We ran HSE06 ΔSCF on r2SCAN+rVV10 geometries on an N atom (in C8H24HfN4; bonded to 2 C and Hf, and to Si of the surface) of reacted Hf(NMe2)4 (turned into C8H24ClHfN4 (with Cl from the slab, on Si)) on Cl-terminated Si0.5Ge0.5(100)-(2×1) (one Cl per dimer atom) (coverage = 0.82/nm2) (remark: its lab check passed, but had no case like this; one random arrangement of the alloy; other products may be lower) and found that its N 1s binding energy (referenced to the vacuum level of the adsorbate-free surface, calibrated to one measured line) is 404.54 eV.
We ran DD-r2SCAN on an As atom occupying a N lattice site (AsN) in 2H-AlN (net spin moment: 1 μB for charge +3, 2 μB for charge +2) (remark: the spin is unsure; one vibration describes it poorly; such barriers missed their lab check, and real ones can be far lower) and found that its hole capture barrier Eb (classical, CCD, initial charge state q = +2) is 0.13 eV.
When a Ta atom occupying an Al lattice site (TaAl) in Ru2Al3 (I4/mmm, No. 139) (energetically preferred site among the inequivalent ones) is calculated with r2SCAN, the partial charge on tantalum from Bader analysis is 1.38 e, the Ta magnetic moment is 0 μB, the relaxation volume ΔV_rel is 5.0 Å^3, the shortest Ta-Ru interatomic distance is 2.67 Å and the shortest Ta-Al interatomic distance is 2.84 Å.
When subsurface interstitial H under the Cu(100) surface (the most weakly bound atom of an adsorbed layer of 15.4 H atoms/nm² (9 per cell), with the others left on the surface, most stable site 2.15 to 4.3 Å deep) is calculated with rev-vdW-DF2 (remark: this method missed its lab check on pure metals; metastable, as a structure with another adatom moved lies lower), the ΔE vs. H(ads) is 0.30 eV.
We ran HSE06-D3(BJ)//r2SCAN+rVV10 on the reaction Zn-O-H* + Zr(NMe2)4 → Zn-O-Zr(NMe2)3* + HNMe2 (next cycle's ligand exchange; following O-H* + ZnMe2 → O-ZnMe* + CH4 and then O-ZnMe* + H2O → O-Zn(OH)* + CH4; the grafted Zn is bonded to one O and one OH of the surface) on α-cristobalite SiO2(101) with a single-silanol surface concentration of 4.9 × 10¹⁴ cm⁻² (cell area 1.63 nm²) and found that its calculated band gap of the thin slab before the reaction step (surface states included) is 6.74 eV, its energy of the slab's highest occupied state with respect to vacuum prior to reaction is -8.38 eV, its slab LUMO energy relative to vacuum before the reaction step is -1.64 eV, its calculated E_LUMO − E_HOMO of the thin slab in the TS configuration (surface states counted) is 4.51 eV, its calculated band gap of the thin slab after the reaction step (surface states included, any gas-phase product removed) is 4.91 eV and its energy of the slab's highest occupied state with respect to vacuum after reaction and desorption of any gaseous byproduct is -5.77 eV.
We ran r2SCAN on HSE06 geometries on the complex formed by a La atom occupying a Zr lattice site and a Hf atom occupying a Zr lattice site (LaZr–HfZr) in baddeleyite (ZrO2) (charge 0, spin 1/2, about C1 symmetry, nucleus: Zr with 7 O at 2.01 to 2.35 Å, 2.12 Å from the atom with the most spin) (remark: a lower, rearranged state exists; the isotropic part is numerically unsure by about 3 MHz; the isotropic part lacks core polarization; in a test radical the isotropic part was over 25% off the all-electron value) and found that its isotropic hyperfine parameter a for zirconium-91 is 11.6 MHz.
When a vanadium atom occupying a W lattice site in WSi2 (I4/mmm, No. 139) is calculated with r2SCAN, the partial charge on vanadium from Bader analysis is 0.84 e, the V magnetic moment is 0 μB, the relaxation volume ΔV_rel is -2.5 Å^3, the shortest V-Si interatomic distance is 2.57 Å and the shortest V-W interatomic distance is 3.22 Å.
We ran LC-ωPBE-D3(BJ)/SMD//B3LYP-D4 on HF-assisted hydrolysis of the Si–N bond in the silicon nitride cluster model Si(NH2)2(OH)-NHSiH3 in aqueous solution (explicit solvation by 3 further H2O, 1 mol dm⁻³ etchant, by an associative mechanism) (remark: this method missed its lab check; probably overstates the barrier, as another protonated group would leave first; ωB97M-V's Si-N barriers are far below those from measured etch rates) and found that its maximum Gibbs energy rise from the reactants or any on- or off-path minimum to a later transition state at 25 °C is 70.7 kJ/mol and its log10 of the per-bond transition state theory rate in s⁻¹ at 25 °C in 1 M etchant is 0.4.
When the gas-phase reaction SiH(CH3)3 + HBr → SiHBr(CH3)2 + CH4 is calculated with ωB97M-V//ωB97X-D3(BJ), the reaction enthalpy ΔHr (298 K) is -103.9 kJ/mol, the Gibbs free energy change for the reaction at 100 °C and 1 bar is -105.0 kJ/mol, the Gibbs free energy change for the reaction at 200 °C and 1 bar is -105.1 kJ/mol, the Gibbs free energy change for the reaction at 300 °C and 1 bar is -105.0 kJ/mol and the Gibbs free energy change for the reaction at 400 °C and 1 bar is -104.7 kJ/mol.
We ran HSE06 ΔSCF on r2SCAN geometries on the complex formed by a Zr atom occupying a Hf lattice site and an Y atom occupying a Hf lattice site (ZrHf–YHf) in monoclinic HfO2 (P2_1/c, No. 14) (charge -1, atom: O with 1 Zr at 1.99 Å, 1 Hf at 2.08 Å and 1 Y at 2.17 Å, 2.0 Å from the defect) (remark: such values missed their lab check) and found that its O 1s binding energy shift with respect to the corresponding site in the pristine bulk is -0.57 eV and its O 1s core-level shift with respect to the site-averaged pristine bulk value is -0.83 eV.
When Fe at an interstitial site (Fe_i) in tetragonal GeO2 (chemical potentials referenced to the elemental phases) is calculated with r2SCAN with HSE06 band edges (remark: a lower state may be missing; not checked against measurements), the energy of defect formation with the Fermi level at the gap centre is 2.29 eV and the q minimizing the formation energy E_f(q) at EF = Eg/2 above the VBM is 2 e.
We ran PBEsol ΔSCF on HSE06 geometries on an O atom (bonded to 3 Ga at 1.96 to 2.03 Å; 0.1 Å from the defect's centre; 1.3 Å into the GaN from the interface at the Ga face (0001) of GaN) at an N vacancy (charge +1; 1.3 Å into the GaN from the interface at the Ga face (0001) of GaN) in a stack of SiO2/GaN (polar faces) (remark: atoms' shifts narrowly missed their lab check; one small model of the interface; atoms move off their sites) and found that its defect-induced shift in the O 1s binding energy of the same atom is 1.66 eV, its O 1s initial-state shift referenced to the same atom without the defect is 2.87 eV and its final-state (screening) contribution to the O 1s binding energy shift relative to the same atom in the defect-free structure is -1.21 eV.
We ran HSE06 on r2SCAN geometries on an O atom (bonded to 4 In; to 2 In and 1 Ga without the defect; 2.61 Å from the defect) at interstitial H (charge -1; as H on metal; nearest metals Ga at 1.6 Å, In at 2.4 Å, In at 3.1 Å, In at 3.3 Å and Ga at 3.6 Å) in amorphous ternary oxide containing indium and gallium in a mole ratio of 3 to 1 (remark: such values missed their lab check; a learned potential made the glass; usually not the lowest form at this charge; includes a lasting rearrangement of the glass) and found that its ¹⁷O QCC (C_Q) is 2.38 MHz.
We ran r2SCAN+rVV10 on the reaction F(g) → F(surface) on F adsorbed on clean Au(100), coverage 0.7 nm⁻² (1.34 nm² supercell) (remark: this method missed its lab check) and found that its mean energy of reaction for building up this coverage from zero is -3.13 eV.
We ran r2SCAN+rVV10 on the band of the symmetric C-H stretch of CH3 bonded to Si (one mode per cell) at the reacting site after the step SiH3CH3(g) → SiH2CH3* + H* (at the two atoms of one dimer (bare Si and bare Si)) on bare Si0.25Ge0.75(001)-2×1 (2.5 nm² surface cell) (remark: the product may have lower forms) and found that its harmonic frequency is 3013 cm-1, its anharmonic wavenumber estimated from a Morse potential is 2885 cm-1 and its harmonic frequency ω of the deuterated analog (D for H) is 2163 cm-1.
We ran HSE06 ΔSCF on r2SCAN geometries on the complex formed by a Cl atom occupying an O lattice site and a Ca atom occupying an Al lattice site (ClO–CaAl) in alpha-Al2O3 (R-3c, No. 167) (charge 0, atom: Ca with 6 O at 2.02 to 2.85 Å and 1 Cl at 2.49 Å, part of the defect) (remark: such values missed their lab check, which had only other elements) and found that its Ca 2p core-level shift with respect to Ca_Al in the -1 charge state is 0.75 eV.